At the LDA level, Sn2SrCaHf4O12 in I4/mmm shows an electron band mass of 0.45 mₑ.